DFT results

formula & space group & system & method & contrast of the reflectance between polarisations at 633 nm [points] \\
\hline
hexagonal ordered Hf0.5Ti0.5N & P63/mmc, hexagonal & wavelength: 633, thickness: 10 & r2SCAN & 24 \\